Computed values

compound  symmetry  method  bulk elastic modulus [GPa]
rhombohedral Ni2Pt3  R-3m  r2SCAN  231